* ferroelectric lithium metatantalate, B interstitial: HSE06 (remark: a lower state may be missing; this method missed its lab check) highest stable charge q 3 e, lowest stable charge state q -1 e
* (2×1) Si$_{0.5}$Ge$_{0.5}$(100) with one hydrogen atom chemisorbed on each atom of the surface dimers, etch step (*Ge)2(*GeH)Si(OH) + H2O(g) + H2O(g) → (*Ge)(*GeH)Si(OH)2 + *GeH + H2O(g) (H2O breaking the Si-Ge back bond, with a second H2O as the proton's relay), at the Si that starts bonded to O at 1.66, Ge at 2.39, Ge at 2.39 and Ge at 2.46 Å, whose 2.39 Å bond breaks, 1.22 nm² cell: r²SCAN+rVV10 (remark: its k-points omit Γ, so the gap may be too wide; one random arrangement of the alloy) lowest unoccupied eigenvalue of the reacted slab, referenced to the vacuum level, with no gas-phase products present -3.20 eV
* amorphous InGaZnO4 (cooled at 3 K/ps), O atom (bonded to 1 In, 1 Ga and 1 Zn; 3.08 Å from the defect) at an O vacancy holding one H (charge -1; as H on metal; the missing O was bonded to 1 In, 1 Ga and 2 Zn; nearest metals Ga at 1.2 Å, Ga at 1.7 Å, Ga at 2.8 Å, Zn at 3.0 Å and In at 3.3 Å): HSE06 on r²SCAN geometries (remark: such values missed their lab check; a learned potential made the glass; it may ionize in a larger cell; metals trap two of the electrons, and in HSE06 such forms are almost never as stable as charge +1) ¹⁷O quadrupolar coupling constant C_Q 5.46 MHz
* reaction H2O* + O* → 2 OH* on Si-terminated tetragonal MoSi2(112) precovered with 14.5 O per nm², 1.24 nm² cell: harmonic transition-state theory on RPBE//rev-vdW-DF2 (remark: the surface itself rearranges; the layer rearranges into a lower form than its reference; the layer has a lower arrangement that the search missed; may include a further rebuilding of the surface) common logarithm of the rate constant of the back reaction in s⁻¹ per site, at 300 °C and unit coverages 10.9
* tellurium-doped Hf$_{0.5}$Zr$_{0.5}$O$_{2}$ in the polar Pca2_1 phase, Te on 12.5% of cation sites, stress-free, one quasi-random Hf14Zr14Te4O64 cell: r²SCAN+rVV10 Te effective coordination number 4.6, mean interatomic distance from Te to its bonded neighbors 2.065 Å, Hf effective coordination number 6.8, mean interatomic distance from Hf to its bonded neighbors 2.137 Å, Zr effective coordination number 6.7, mean interatomic distance from Zr to its bonded neighbors 2.149 Å
* W at the coincidence interface of Ru(0001) with β-Si$_{3}$N$_{4}$(0001), one solute atom per 1.58 nm², matched at 25:3 surface cells, rotated by 30°, Si3N4 strained by 2.6% and 2.6%: RPBE (remark: not checked against measurements; an idealized interface, with no sites tried inside the Si3N4) solute segregation energy to the lowest-energy site from a substitutional site in bulk Ru (negative if bound) -0.47 eV
* amorphous In-Ga-Zn oxide (In:Ga:Zn = 3:2:1), O atom (bonded to 3 In and 1 Ga; 3.01 Å from the defect) at an O vacancy holding one H (charge +1; as H on metal; the missing O was bonded to 2 In and 2 Ga; nearest metals In at 2.0 Å, Ga at 2.3 Å, In at 2.3 Å, Ga at 2.4 Å and In at 2.9 Å): HSE06 on r²SCAN geometries (remark: such values missed their lab check; a learned potential made the glass) ¹⁷O quadrupolar coupling constant C_Q 1.98 MHz
* CH$_{3}$N(CH)CH$_{2}$CH$_{2}$N(CH$_{3}$)CH$_{3}$/NiAl(110) with mixed Al/Ni termination: optB88-vdW//rev-vdW-DF2 (remark: the same calculation in rev-vdW-DF2 missed its lab check) E$_{form}$ (ref. CH$_{4}$(g), NH$_{3}$(g), H$_{2}$(g)) 5.37 eV